Calculated properties

DFT-LDA gives ScIr2In in P4/mmm an energy of formation of -0.69 eV/atom. r²SCAN+rVV10 gives Cu2SiS3 in Imm2 ((010) in-plane biaxial strain of -2.25%) a volume of 16.8 Å³/atom. r2SCAN meta-GGA gives Ge4S7O in P1 a hole mass (harmonic mean over directions) of 0.810 m_e, a highest zone-centre vibration of the computed cell of 789.0 cm⁻¹ and an energy of mixing from GeO2 and GeS2 in the P41212 structure of 29.07 meV/atom. PET-OMat-S+D3(BJ) (machine-learned potential) predicts that Ga5PSb4 in I-4 has a bulk modulus of 55 GPa.